1. 4H-silicon carbide (P63mc), substitutional Os impurity at the Si site (Os_Si), 4H polytype, charge -1, spin 1/2, on the hexagonal site of Si, about Cs symmetry, nucleus: C with 4 Si at 1.88 to 1.90 Å, 4.77 Å from the atom with the most spin: PBEsol on HSE06 geometries isotropic HFCC for ¹³C 13.4 MHz, dipolar part of the ¹³C hyperfine interaction, (A∥ − A_iso)/2 0.50 MHz, spin-up minus spin-down electron count in the atom's Voronoi cell 0.007 electrons
2. diamond (carbon), B-O pair (B_C–O_C), charge -2, spin 1/2, about C1 symmetry, nucleus: C with 4 C at 1.47 to 1.55 Å, 1.47 Å from the atom with the most spin, the higher in isotropic coupling's size of 2 such: HSE06 isotropic HFCC for ¹³C -27.2 MHz, dipolar part of the ¹³C hyperfine interaction, (A∥ − A_iso)/2 1.03 MHz, spin-up minus spin-down electron count in the atom's Voronoi cell -0.005 electrons, s-orbital spin population in the atom's PAW sphere -0.004 electrons, Np↑ − Np↓ in the atom's PAW sphere -0.018 electrons